DFT results

| Formula | Symmetry | Theory | Remark | Formation energy from the elements [eV atom⁻¹] |
|---|---|---|---|---|
| RbLi2As | R3m | PET-OMat-S (machine-learned potential) | - | -0.6 |
| Zr2SSe3 | P-3m1, No. 164 | rVV10 | - | -1.4 |
| Na2MnI5Br | I4mm, No. 107 | HSE06 | - | -0.9 |
| Zn3TaVO8 | Cmc2_1, No. 36 | r²SCAN+D3(BJ)-ATM | - | -2.2 |
| WRu3O8 | Immm, No. 71 | r²SCAN | - | -1.5 |
| Al6PAs3Sb2 | P-4m2, No. 115 | PBEsol | - | -0.3 |
| Ta2NbPt3Al6 | Cmmm, No. 65 | PET-OMat-S (machine-learned potential) | - | -0.6 |
| YAlV2O8 | I-4, No. 82 | r²SCAN+D3(BJ)-ATM | - | -2.9 |
| BaGa3Si | I4mm, No. 107 | PBEsol | - | -0.4 |
| ScZrTi2As2 | I4mm, No. 107 | PBEsol | - | -1.1 |
| Hf2Ti2CN3 | P-3m1, No. 164 | HSE06 | - | -1.4 |
| Ta2VMo3 | P4/mmm, No. 123 | PET-OMat-S (machine-learned potential) | - | -0.1 |
| TaAlCo4 | F-43m, No. 216 | PET-OMat-S (machine-learned potential) | - | -0.3 |
| ZrPdGeSi | Pmn2_1, No. 31 | vdW-DF-cx | doubtful: it includes the strain energy of another functional's geometry | -0.6 |
| Ti3TaIr2 | Cmmm, No. 65 | BLYP | doubtful: it includes the strain energy of another functional's geometry | -0.7 |
| BaInCu2 | R3m, No. 160 | HSE06 | - | -0.2 |